Simulation summary

We ran r²SCAN+rVV10 + harmonic transition-state theory on rescaled r²SCAN geometries and vibrations on Ar migration by the interstitial mechanism in RuO2 (space group P42/mnm) (in the fastest direction, along [001], under 1 bar of Ar, as if the solution stayed dilute and no compound formed) (remark: not checked against measurements; run without spin, though r2SCAN would give the crystal moments; the small cell strains the interstitial, raising its energy; reaching this path from the most stable site may cost more) and found that its log₁₀[Φ/(atoms m⁻¹ s⁻¹)] at 100 °C is -109.1, its log₁₀[Φ/(atoms m⁻¹ s⁻¹)] at 400 °C is -54.1 and its log₁₀[Φ/(atoms m⁻¹ s⁻¹)] at 800 °C is -28.6.

When fluorine interstitial migration in hexagonal Ta$_2$AlC (space group P6$_3$/mmc, no. 194) (in the fastest direction, within the (001) plane, under 1 bar each of HF and H2, as if the solution stayed dilute and no compound formed) is calculated with r²SCAN+rVV10 + harmonic transition-state theory on rescaled r²SCAN geometries and vibrations (remark: not checked against measurements; one saddle of the network is mostly a move of host atoms, with an assumed prefactor), the log₁₀[Φ/(atoms m⁻¹ s⁻¹)] at 100 °C is -7.4, the log₁₀[Φ/(atoms m⁻¹ s⁻¹)] at 400 °C is 3.8 and the log₁₀[Φ/(atoms m⁻¹ s⁻¹)] at 800 °C is 9.1.

When iodine interstitial migration in orthorhombic RhSi (space group Pnma, no. 62) (at rest I takes a site of Si and pushes that atom out, in the fastest direction, along [010], under 1 bar of I2, as if the solution stayed dilute and no compound formed) is calculated with RPBE + harmonic transition-state theory on rescaled r²SCAN geometries and vibrations (remark: not checked against measurements; the lowest interstitial has a host atom off its site, which may take a high barrier to reach; the small cell strains the interstitial, raising its energy; the small cell strains the saddle, raising its energy; one saddle of the network is mostly a move of host atoms, with an assumed prefactor; a lower path may have been missed), the log₁₀[Φ/(atoms m⁻¹ s⁻¹)] at 100 °C is -98.8, the log₁₀[Φ/(atoms m⁻¹ s⁻¹)] at 400 °C is -47.1 and the log₁₀[Φ/(atoms m⁻¹ s⁻¹)] at 800 °C is -23.0.

We ran PBEsol + harmonic transition-state theory on rescaled r²SCAN geometries and vibrations on fluorine interstitial migration in tetragonal TiTaN$_2$ (space group I4$_1$/amd, no. 141) (in the fastest direction, nearly isotropic, under 1 bar of F2, as if the solution stayed dilute and no compound formed) (remark: not checked against measurements; the real crystal is probably full of vacancies, unlike this ideal one) and found that its log₁₀[Φ/(atoms m⁻¹ s⁻¹)] at 100 °C is -23.1, its log₁₀[Φ/(atoms m⁻¹ s⁻¹)] at 400 °C is -4.7 and its log₁₀[Φ/(atoms m⁻¹ s⁻¹)] at 800 °C is 3.9.

We ran r²SCAN + harmonic transition-state theory on phosphorus interstitial migration in cubic Mo$_3$Si (space group Pm$\bar{3}$n, no. 223) (under 1 bar each of PH3 and H2, as if the solution stayed dilute and no compound formed) (remark: not checked against measurements) and found that its log₁₀[Φ/(atoms m⁻¹ s⁻¹)] at 100 °C is -51.5, its log₁₀[Φ/(atoms m⁻¹ s⁻¹)] at 400 °C is -18.3 and its log₁₀[Φ/(atoms m⁻¹ s⁻¹)] at 800 °C is -2.8.

We ran RPBE + harmonic transition-state theory on rescaled r²SCAN geometries and vibrations on phosphorus interstitial migration in cubic TiN (space group Fm$\bar{3}$m, no. 225) (at rest P takes a site of N and pushes that atom out, under 1 bar of P2, as if the solution stayed dilute and no compound formed) (remark: not checked against measurements; the small cell strains the interstitial, raising its energy; the small cell strains the saddle, raising its energy; a lower path may have been missed) and found that its log₁₀[Φ/(atoms m⁻¹ s⁻¹)] at 100 °C is -101.1, its log₁₀[Φ/(atoms m⁻¹ s⁻¹)] at 400 °C is -48.0 and its log₁₀[Φ/(atoms m⁻¹ s⁻¹)] at 800 °C is -23.4.